Li₂PdPtH₂ in No. 47, pair: Pd Pt; PET-MAD, in a cluster expansion on structures that the potential relaxed and DFT didn't (remark: not scaled to DFT); antisite defect fraction xAS(1000 K) from a DFT-scaled MLFF cluster expansion: 50 %; ordering energy from an MLIP-based cluster expansion, scaled to DFT: 1 meV/atom